Computed values

reaction C2H5* → C2H4* + H* on Si-terminated ZrSi2(021) (axes c < a < b) by r2SCAN+rVV10//rev-vdW-DF2 (remark: not checked against measurements) -> reaction energy (each species adsorbed separately) 0.21 eV
anatase polymorph of TiO2 with 1 Y and 1 Ta incorporated substitutionally at Ti sites for every 16 formula units, lowest in energy of the arrangements tried, relaxed to σij = 0, P1 space group, ideal anatase frame with a ≤ b, one domain, fixed-strain response at 0 K by PBEsol (remark: the same calculation in r2SCAN+rVV10 missed its lab check; the cell is polar, so this may be a frozen ferroelectric's response) -> lowest principal static permittivity 27.2, middle principal static permittivity 58.2, highest principal static permittivity 66.3
amorphous form of In2O3, In atom (bonded to 6 O; 3.74 Å from the defect) at an O vacancy holding two H (charge +2; as one H on metal and a hydroxyl; the missing O was bonded to 4 In; nearest metals In at 1.9 Å, In at 2.2 Å, In at 2.3 Å, In at 2.5 Å and In at 3.7 Å) by r2SCAN (remark: not checked against measurements; a learned potential made the glass; without the cell's charged background, about 0.2 eV higher per unit of positive charge; with the core hole its sign may differ) -> initial-state In 1s binding-energy shift (relative to its element's mean in the defect-free film) 0.34 eV, initial-state In 1s binding-energy shift (relative to the same atom without the defect) 0.06 eV
rutile SnO2 by LDA (remark: the same calculation in r2SCAN+rVV10 missed its lab check) -> static dielectric constant (at 0 K) 12.0